First-principles data

formula	space group	case	method	cell volume per atom [Å^3/atom]
TaW₃S₈	Imm2, #44	at 3 GPa	SCAN+rVV10	17.3
HfPd8	I4/mmm	+1% uniaxial strain along [001]	PET-OMat-S (machine-learned potential)	15.7